At the r2SCAN-D4//ωB97X-D3(BJ) level, gas-phase silyl group transfer between HfF4 and Si2H6 producing Hf(SiH3)F3 and SiH3F (remark: not checked against measurements) shows an activation enthalpy at 298 K relative to the separated reactants on the singlet surface of 128.0 kJ mol⁻¹.

At the PBE0-D3(BJ)//ωB97X-D3(BJ) level, the gas-phase conversion of BCl3 to BCl2NHN(CH3)2 via protonolysis by (CH3)2NNH2 with release of HCl (remark: the same calculation in ωB97M-V missed its lab check on activation energies) shows an activation enthalpy at 298 K relative to the separated reactants on the singlet surface of -0.2 kJ mol⁻¹.

According to PBE0-D3(BJ)//ωB97X-D3(BJ), the gas-phase conversion of MoO2Br2 to MoO2(CH3O)Br via protonolysis by CH3OH with release of HBr (remark: the same calculation in ωB97M-V missed its lab check on activation energies) has an activation enthalpy at 298 K relative to the separated reactants on the singlet surface of 29.2 kJ mol⁻¹.

At the ωB97M-V//PBE0-D3(BJ) level, the gas-phase reaction Pt(Me-amd)2 + H2O → Pt(OH)(Me-amd) + HMe-amd (Me-amd: N,N'-dimethylacetamidinato) (remark: not checked against measurements; the saddle lies below the separated products; the barrier from the reactants' complex may be much higher) shows a Δ‡H (one step, 298 K, from separated reactants) of 66.5 kJ mol⁻¹, a one-step Gibbs free energy barrier at 298 K and 1 bar relative to the separated reactants of 112 kJ mol⁻¹, a one-step Gibbs free energy barrier at 500 K and 1 bar relative to the separated reactants of 143 kJ mol⁻¹ and a one-step Gibbs free energy barrier at 700 K and 1 bar relative to the separated reactants of 172 kJ mol⁻¹.

At the ωB97M(2)//PBE0-D3(BJ) level, the gas-phase reaction cyclo[CH2CHCHCH2CHCHCHCH] → cyclo[CHCHCHCHCHCHCHCH] + H2 (remark: the same calculation in ωB97M-V missed its lab check on main-group barriers) shows a ΔH‡(298 K), single step of 304.2 kJ mol⁻¹.

According to ωB97M-V//PBE0-D3(BJ) in PySCF, the gas-phase reaction CoF2 + H2 → CoHF + HF (remark: not checked against measurements; the saddle lies below the separated products; oxidative addition wasn't searched) has a Δ‡H (one step, 298 K, from separated reactants) of 88.6 kJ mol⁻¹.

According to ωB97M-V//PBE0-D3(BJ), the gas-phase reaction SeCl2 + H2O → SeCl(OH) + HCl (remark: not checked against measurements; the barrier from the reactants' complex may be much higher) has a Δ‡H (one step, 298 K, from separated reactants) of 84.4 kJ mol⁻¹, a one-step Gibbs free energy barrier at 298 K and 1 bar relative to the separated reactants of 128 kJ mol⁻¹, a one-step Gibbs free energy barrier at 500 K and 1 bar relative to the separated reactants of 159 kJ mol⁻¹ and a one-step Gibbs free energy barrier at 700 K and 1 bar relative to the separated reactants of 190 kJ mol⁻¹.

At the ωB97M(2)//PBE0-D3(BJ) level, the gas-phase reaction AlH2(NEtMe) → AlH + HNEtMe (remark: not checked against measurements; the program warned about an electronic state) shows a one-step activation enthalpy at 298 K of 285.9 kJ mol⁻¹.